Simulation summary

Zr3O (R-3c)
functional: hybrid DFT (HSE06)
remark: doubtful: it includes the strain energy of another functional's geometry
ΔEf: -1.48 eV atom⁻¹